Simulation summary

β-(Al0.375Ga0.625)2O3/β-(Al0.75Ga0.25)2O3 on β-(Al0.75Ga0.25)2O3(010)
functional: a dielectric-dependent hybrid + spin-orbit coupling
remark: this method failed a lab check: barrier for holes
valence band offset Ev(β-(Al0.375Ga0.625)2O3) − Ev(β-(Al0.75Ga0.25)2O3): 0.151 eV

Sr0.5Pb0.5Hf0.5Ti0.5O3/SrTiO3 on SrTiO3(001)
functional: a dielectric-dependent hybrid + spin-orbit coupling
valence band offset Ev(Sr0.5Pb0.5Hf0.5Ti0.5O3) − Ev(SrTiO3): 0.802 eV
calculated Eg(Sr0.5Pb0.5Hf0.5Ti0.5O3): 3.354 eV
calculated Eg(SrTiO3): 3.447 eV

NaNbO3/PbGeO3 on PbGeO3(001)
functional: a dielectric-dependent hybrid + spin-orbit coupling
valence band offset Ev(NaNbO3) − Ev(PbGeO3): -1.003 eV
calculated Eg(NaNbO3): 3.539 eV
calculated Eg(PbGeO3): 0.824 eV

SiGe (Ge fraction 0.96875)/Al0.1875Ga0.8125As0.5P0.375Sb0.125 on GaAs(110)
functional: HSE06 + spin-orbit coupling
valence band offset Ev(Si0.03125Ge0.96875) − Ev(Al0.1875Ga0.8125As0.5P0.375Sb0.125): 0.651 eV
calculated Eg(Si0.03125Ge0.96875): 0.720 eV
calculated Eg(Al0.1875Ga0.8125As0.5P0.375Sb0.125): 1.662 eV

InGaAs (In fraction 0.125)/Ge on Ge(110)
functional: HSE06 + spin-orbit coupling
valence band offset Ev(In0.125Ga0.875As) − Ev(Ge): -0.498 eV
calculated Eg(In0.125Ga0.875As): 1.110 eV
calculated Eg(Ge): 0.716 eV

β-(Al0.625Ga0.375)2O3/β-Ga2O3 on β-Ga2O3(010)
functional: a dielectric-dependent hybrid + spin-orbit coupling
remark: this method failed a lab check: barrier for holes
valence band offset Ev(β-(Al0.625Ga0.375)2O3) − Ev(β-Ga2O3): -0.057 eV

GaAs0.5P0.0625Sb0.4375/Hg0.4375Cd0.3125Mg0.25S on GaP0.4375Sb0.5625(110)
functional: HSE06 + spin-orbit coupling
valence band offset Ev(GaAs0.5P0.0625Sb0.4375) − Ev(Hg0.4375Cd0.3125Mg0.25S): 1.498 eV
calculated Eg(GaAs0.5P0.0625Sb0.4375): 0.821 eV
calculated Eg(Hg0.4375Cd0.3125Mg0.25S): 1.722 eV

CaSn0.75Ti0.25O3/K0.5Ag0.5Ta0.75Sb0.25O3 on K0.5Ag0.5Ta0.75Sb0.25O3(001)
functional: a dielectric-dependent hybrid + spin-orbit coupling
valence band offset Ev(CaSn0.75Ti0.25O3) − Ev(K0.5Ag0.5Ta0.75Sb0.25O3): -0.636 eV
calculated Eg(CaSn0.75Ti0.25O3): 5.451 eV
calculated Eg(K0.5Ag0.5Ta0.75Sb0.25O3): 3.874 eV

La0.5Bi0.5GaO3/KTaO3 on La0.5Bi0.5GaO3(001)
functional: a dielectric-dependent hybrid + spin-orbit coupling
valence band offset Ev(La0.5Bi0.5GaO3) − Ev(KTaO3): 0.828 eV
calculated Eg(La0.5Bi0.5GaO3): 4.082 eV
calculated Eg(KTaO3): 3.866 eV

Zn0.5625Mg0.4375S0.3125Se0.6875/AlPSb (Sb fraction 0.3125) on AlP0.6875Sb0.3125(110)
functional: HSE06 + spin-orbit coupling
valence band offset Ev(Zn0.5625Mg0.4375S0.3125Se0.6875) − Ev(AlP0.6875Sb0.3125): -1.376 eV
calculated Eg(Zn0.5625Mg0.4375S0.3125Se0.6875): 2.971 eV
calculated Eg(AlP0.6875Sb0.3125): 1.468 eV

Ge/GaAsP (P fraction 0.5625) on Ge(110)
functional: HSE06 + spin-orbit coupling
valence band offset Ev(Ge) − Ev(GaAs0.4375P0.5625): 0.757 eV
calculated Eg(Ge): 0.716 eV
calculated Eg(GaAs0.4375P0.5625): 1.670 eV

β-Al0.25Ga1.75O3/β-Al1.25Ga0.75O3 on β-Al0.5Ga1.5O3(001)
functional: a dielectric-dependent hybrid + spin-orbit coupling
remark: this method failed a lab check: barrier for holes
valence band offset Ev(β-Al0.25Ga1.75O3) − Ev(β-Al1.25Ga0.75O3): 0.186 eV

Sr0.5Pb0.5TiO3/BiAl0.25Sc0.75O3 on BiAl0.25Sc0.75O3(001)
functional: a dielectric-dependent hybrid + spin-orbit coupling
valence band offset Ev(Sr0.5Pb0.5TiO3) − Ev(BiAl0.25Sc0.75O3): 0.230 eV
calculated Eg(Sr0.5Pb0.5TiO3): 2.606 eV
calculated Eg(BiAl0.25Sc0.75O3): 3.303 eV

InGaAs (In fraction 0.6875)/ZnTe on MgS0.5Te0.5(110)
functional: HSE06 + spin-orbit coupling
valence band offset Ev(In0.6875Ga0.3125As) − Ev(ZnTe): 0.143 eV
calculated Eg(In0.6875Ga0.3125As): 0.230 eV
calculated Eg(ZnTe): 2.007 eV

La0.5Bi0.5ScO3/KTa0.75Nb0.25O3 on La0.5Bi0.5ScO3(001)
functional: a dielectric-dependent hybrid + spin-orbit coupling
valence band offset Ev(La0.5Bi0.5ScO3) − Ev(KTa0.75Nb0.25O3): 0.696 eV
calculated Eg(La0.5Bi0.5ScO3): 3.841 eV
calculated Eg(KTa0.75Nb0.25O3): 3.347 eV

PbTiO3/K0.5Ag0.5Ta0.5Nb0.5O3 on SrTiO3(001)
functional: a dielectric-dependent hybrid + spin-orbit coupling
valence band offset Ev(PbTiO3) − Ev(K0.5Ag0.5Ta0.5Nb0.5O3): 0.719 eV
calculated Eg(PbTiO3): 2.410 eV
calculated Eg(K0.5Ag0.5Ta0.5Nb0.5O3): 2.999 eV

SrSnO3/Ba0.5Sr0.5HfO3 on Ba0.5Sr0.5HfO3(001)
functional: a dielectric-dependent hybrid + spin-orbit coupling
valence band offset Ev(SrSnO3) − Ev(Ba0.5Sr0.5HfO3): -0.137 eV
calculated Eg(SrSnO3): 3.923 eV
calculated Eg(Ba0.5Sr0.5HfO3): 6.000 eV

β-Al0.5In0.25Ga1.25O3/β-(Al0.25Ga0.75)2O3 on β-(Al0.25Ga0.75)2O3(001)
functional: a dielectric-dependent hybrid + spin-orbit coupling
remark: this method failed a lab check: barrier for holes
valence band offset Ev(β-Al0.5In0.25Ga1.25O3) − Ev(β-(Al0.25Ga0.75)2O3): 0.067 eV

SrTiO3/KNbO3 on KNbO3(001)
functional: a dielectric-dependent hybrid + spin-orbit coupling
valence band offset Ev(SrTiO3) − Ev(KNbO3): 0.169 eV
calculated Eg(SrTiO3): 3.355 eV
calculated Eg(KNbO3): 2.889 eV

BaZr0.5Hf0.5O3/SrHfO3 on SrHfO3(001)
functional: a dielectric-dependent hybrid + spin-orbit coupling
valence band offset Ev(BaZr0.5Hf0.5O3) − Ev(SrHfO3): 0.101 eV
calculated Eg(BaZr0.5Hf0.5O3): 5.489 eV
calculated Eg(SrHfO3): 6.437 eV

In0.5625Al0.4375P0.3125Sb0.6875/GaP0.0625Sb0.9375 on GaSb(001)
functional: HSE06 + spin-orbit coupling
valence band offset Ev(In0.5625Al0.4375P0.3125Sb0.6875) − Ev(GaP0.0625Sb0.9375): -0.310 eV
calculated Eg(GaP0.0625Sb0.9375): 0.529 eV

KNbO3/CaHfO3 on SrTiO3(001)
functional: a dielectric-dependent hybrid + spin-orbit coupling
valence band offset Ev(KNbO3) − Ev(CaHfO3): 0.203 eV
calculated Eg(KNbO3): 2.983 eV
calculated Eg(CaHfO3): 6.712 eV

PbZrO3/LaInO3 on PbZrO3(001)
functional: a dielectric-dependent hybrid + spin-orbit coupling
valence band offset Ev(PbZrO3) − Ev(LaInO3): 0.663 eV
calculated Eg(PbZrO3): 3.495 eV
calculated Eg(LaInO3): 4.772 eV

AlGaN (Al fraction 0.5)/AlGaN (Al fraction 0.3125) on GaN(0001)
functional: HSE06 + spin-orbit coupling
remark: this method failed a lab check: barrier for holes
valence band offset Ev(Al0.5Ga0.5N) − Ev(Al0.3125Ga0.6875N): -0.099 eV